HSE06 with spin–orbit coupling gives mobile holes (h⁺) in cubic perovskite YbCsF3 in Pm-3m (remark: The holes are so heavy that they may hop rather than move in bands, which the calculation assumes) a maximum S²σ/τ at room temperature of 5.5 ×10¹⁰ W/(m K² s), a maximum S²σ/τ at 600 K of 3.7 ×10¹⁰ W/(m K² s) and a maximum S²σ/τ at 900 K of 2.6 ×10¹⁰ W/(m K² s).